Computed values

Formula; Symmetry; Case; Method; Remark; Result; experimental value
Rh₃Ti(10-10) surface; P6₃/mmc; film thickness 9.4 Å; PBEsol; -; workfunction 4.36 eV; -
InPdTiMg; P4mm; Ge_In defect, substituted fraction x = 1/8; PBEsol; -; substitutional energy -0.18 eV; -
AlFeSi; I4mm; V_Fe[0] defect, vs. pure elements, 27 atoms/cell; HSE06; doubtful: it includes the strain energy of another functional's geometry; formation energy 2.07 eV; -
IrTaSi; Pnma; Cᵢ[0] defect, simulation box of 24 atoms; HSE06; -; density of states within about 0.4 eV of the Fermi energy 0.226 states/eV per atom; -
NiZrSi₂(100) surface; Cmcm; film thickness 9.2 Å; HISS; doubtful: it includes the strain energy of another functional's geometry; surface energy γ 2.02 J/m^2; -
Co₅Ti(100) surface; Cmmm; film thickness 7.0 Å; MEAM (force field); -; surface energy γ 2.47 J/m^2; -
scheelite-type yttrium orthovanadate; -; Co_V defect, substituted fraction x = 1/4; HSE06; -; "calculated widest DOS gap near the Fermi level EF 1.798 eV; calculated gap between the highest occupied and lowest unoccupied levels 1.798 eV; net spin magnetic moment per cell 4 Bohr magnetons; maximum site-projected spin moment 2.572 Bohr magnetons"; undoped YVO4 (I41/amd): band gap 3.8 eV
PbFCl-type NdSeF; -; -; PBEsol+SOC; -; net magnetization 0.99 μB/atom; -
Bi₆TeO₁₂; R-3; Ge_Bi defect, 16.7% Ge substitution; DD-RSH-CAM; -; "calculated widest DOS gap near the Fermi level EF 2.661 eV; calculated gap between the highest occupied and lowest unoccupied levels 2.661 eV; net spin magnetic moment per cell 1 Bohr magnetons; maximum site-projected spin moment 0.379 Bohr magnetons"; -
Ti₈C₄NO₃; R-3m; V_Ti[0] defect (next to 3 C, 1 N and 2 O), vs. pure elements, 32 atoms/cell; r2SCAN; -; formation energy 4.15 eV; -
TlScK₂I₆; R3; Se_I defect (site 2 of 2), substituted fraction x = 1/24; RS-DDH; -; "calculated gap between the highest occupied and lowest unoccupied levels 2.395 eV; net spin magnetic moment per cell 1 Bohr magnetons; maximum site-projected spin moment 0.508 Bohr magnetons"; -
Np₂Se₅(001) surface; P4₂/nmc; film thickness 15.5 Å; v2-sregTM; doubtful: the k-mesh, or the interpolation on it, may be too coarse; maximum site-projected spin moment 3.452 Bohr magnetons; -
In₃ZnSr₄(110) surface; P4/mmm; film thickness 8.3 Å; SOGGA; -; calculated E_gap 0.00 eV; -
Zn₂Mg₂BaGe₂(11-20) surface; R-3m; film thickness 11.2 Å; PBEsol; -; workfunction 3.44 eV; -
Al₃RhRu₂; P4/mmm; Ag_Rh defect, substituted fraction x = 1/4; r2SCAN; -; substitutional energy 1.76 eV; -
Bi₂SeO₆(110) surface; Ccce; film thickness 10.7 Å; HSE06; -; calculated E_gap 4.11 eV; -